beta-N4Si3, silicon on the nitrogen site paired with a carbon substitutional on nitrogen, charge -1, spin 1/2, on the N site with 3 Si at a mean 1.73 Å and the N site with 3 Si at a mean 1.73 Å, about C1 symmetry, nucleus: Si with 3 N at 1.73 to 1.74 Å and 1 Si at 2.19 Å, 3.55 Å from the atom with the most spin / r2SCAN on HSE06 geometries (remark: this charge is never the stable one; the isotropic part lacks core polarization) / Si-29 contact hyperfine constant -67.5 MHz / anisotropic ²⁹Si hyperfine constant b (A∥ = a + 2b) -3.13 MHz
chlorine-passivated Si(100)-2×1 surface with a single Cl on every dimer atom, C atom (in C13H17HfO; bonded to H, 2 C and Hf; one of 8 alike) of reacted Hf(MeCp)2Me(OMe) (split into C13H17ClHfO (with Cl from the slab, with no bond to the surface) and CH3 (on Si)), coverage 0.42 per nm² / PBEsol ΔSCF on r2SCAN+rVV10 geometries (remark: not checked against measurements; other products may be lower) / core-level C 1s binding-energy shift (relative to C bonded to H, 2 C and Hf in gaseous Hf(MeCp)2Me(OMe), a mean over 8 such atoms) -0.48 eV
reaction TiCpCl3* → Ti(cyclo[CCHCHCHCH])Cl3* + H* on Al-terminated Al3Ti(110) precovered with 17.1 H per nm², 1.4 nm² cell / optB88-vdW//rev-vdW-DF2 (remark: the same calculation in rev-vdW-DF2 missed its lab check on clean surfaces' barriers; the surface itself rearranges; the layer rearranges into a higher form than its reference, and a lower one may exist; the search may have missed a lower arrangement of the layer) / transition-state destabilisation relative to the clean surface, both energies referenced to the gas (positive = less stable) -0.09 eV
bare amorphous HfO2 surface, ligand transfer O* + BF3 → O-BF2* + F*, which hands F to a top Hf atom (originally bonded to 5 O), 1.19 nm² cell / ωB97M-V//r2SCAN+rVV10 (remark: not checked against measurements; a ligand has nearly transferred in the adsorbed state; one patch of a glass that a learned potential made) / adsorption energy before reaction (negative if bound) -2.44 eV
diffusion of the Ti self-interstitial along the Σ13 (510)[001] symmetric tilt grain boundary in rock-salt TiN / DFT (r2SCAN) (remark: not checked against measurements) / ΔEm ([001]) 0.83 eV
the gas-phase oxidative addition Ru(Me-amd)2(CO) + CH3OH → RuH(Me-amd)2(CH3O)(CO), Me-amd: N,N'-dimethylacetamidinate / ωB97X-D3(BJ) (remark: the path may end in a higher isomer of the product) / ΔrS(298 K, 1 bar) -198.3 J/(mol K) / ΔZPE_rxn 3.9 kJ/mol
gas-phase ligand-exchange reaction MoHCl4 + SiH4 → MoH2Cl3 + SiH3Cl / CCSD(T)//ωB97X-D3(BJ) (ωB97X-V for some structures) (remark: not checked against measurements; its basis overbinds saddles with such heavy atoms, so the barrier is probably too low) / ΔH‡(298 K) relative to separated reactants on the doublet surface 39.3 kJ/mol
amorphous In-Ga-Zn oxide (In:Ga:Zn = 2:3:1), defect-free / HSE06 ΔSCF on r2SCAN geometries (remark: such values missed their lab check; a learned potential made the glass) / change in the mean O 1s − In 3d binding-energy difference relative to crystalline In2O3, highest of 8 quenched samples 0.28 eV / 1σ spread of the change in the mean binding energy difference (O 1s − In 3d) across 8 quenched samples 0.09 eV / ΔΔE_B(O 1s − Zn 2p), atom-averaged, relative to crystalline ZnO, mean over 8 quenched samples -0.23 eV / lowest shift among 8 quenched samples in the mean O 1s minus Zn 2p binding-energy difference, referenced to crystalline ZnO -0.44 eV / change in the mean O 1s − Zn 2p binding-energy difference relative to crystalline ZnO, highest of 8 quenched samples -0.06 eV / 1σ spread of the change in the mean binding energy difference (O 1s − Zn 2p) across 8 quenched samples 0.13 eV
amorphous sp²-bonded BN, reaction B-N + H2S → B-SH + H-N of one molecule with one B-N bond, lowest found in a search over such bonds / r2SCAN on r2SCAN+rVV10 geometries (remark: barely checked against measurements; the glass is a bond-switching model; probably about 0.2 eV too low, to judge by coupled cluster on molecules) / transition-state energy relative to the gas-phase molecule and pristine glass 0.53 eV
wurtzite AlN [No. 186], aluminum vacancy defect paired with a silicon substitutional on aluminum, net spin 3 μB at charge +1 and 2 μB at charge 0 / HISS (remark: the spin is unsure; from an extrapolated curve; such barriers missed their lab check, and real ones can be far lower) / ΔEb for hole capture, q = 0 (classical, from potential energy curves along the configuration coordinate) 0.38 eV
a rearranged form of bare monoclinic ZrO2(001), after adsorbing 5.6 HF per nm², 1.07 nm² cell / r2SCAN+rVV10 (remark: a rebuilt layer, which a real surface needn't reach) / N_broken (back bonds, per cell) 2
As–As bonded As dangling bond with two further Ga back-bonds, close to the Al2O3-on-As-terminated GaAs(001) interface, 1.2 Å into the GaAs from interface 1, the upper As-terminated (001) face of GaAs against Al2O3, total charge 0, reaction: As-H → bare As + H in a nearby bond / hybrid DFT (HSE06) (remark: one path at one site in one model; the bonds that change differ from those named; an end point may not be fully relaxed; more than one step, with one saddle converged; the path dips below its end; the products have a lower arrangement; not checked against measurements) / reverse barrier 0.68 eV